Calculated properties

* surface dissociation step CH3CH2C* + * → CH3CHC* + H* on Si/Ti-terminated Ti5Si3(0001): harmonic transition-state theory on r2SCAN+rVV10//rev-vdW-DF2 (remark: the same calculation in rev-vdW-DF2 missed its lab check on barriers; run without spin, with rev-vdW-DF2's change with spin added; the program warned about an electronic state; the barrier may be too low, as DFT didn't follow the whole path) log10 of the forward rate constant in s⁻¹ (200 °C) 5.4, log10 of the forward rate constant in s⁻¹ (300 °C) 6.7, log10 of the forward rate constant in s⁻¹ (400 °C) 7.7, log10 of the backward rate constant in s⁻¹ (300 °C, per site at unit coverages) -1.7
* reaction CoCp2* → Co(Cp)* + (Cp)* on Co/Si-terminated CoSi(100) precovered with 20.5 Co per nm², supercell area of 1.56 nm²: harmonic transition-state theory on optB88-vdW//rev-vdW-DF2 (remark: the same calculation in rev-vdW-DF2 missed its lab check on clean surfaces' barriers; it may split as it lands; the path may rise further; only an estimate, as no saddle converged; may be too fast, as any rise to the separated fragments isn't counted) log10 of the forward rate constant in s⁻¹ (200 °C) 2.9, log10 of the forward rate constant in s⁻¹ (300 °C) 4.6, log10 of the forward rate constant in s⁻¹ (400 °C) 5.8